First-principles data

[r2SCAN meta-GGA] Cu [Fm-3m], ordered alloy with Au on 1 of 16 Cu sites, neutral Cu15Au cell of symmetry Im-3m, in tension along [110], other stresses relaxed: interatomic distance for the most elongated Cu–Cu neighbor pair under 0% tensile strain = 2.507 angstrom, interatomic distance for the most elongated Cu–Cu neighbor pair under 1% tensile strain = 2.538 angstrom, interatomic distance for the most elongated Cu–Cu neighbor pair under 2.5% tensile strain = 2.584 angstrom, interatomic distance for the most elongated Cu–Cu neighbor pair under 5% tensile strain = 2.663 angstrom, interatomic distance for the most elongated Cu–Cu neighbor pair under 6.2% tensile strain = 2.705 angstrom, interatomic distance for the most elongated Cu–Cu neighbor pair under 7.5% tensile strain = 2.748 angstrom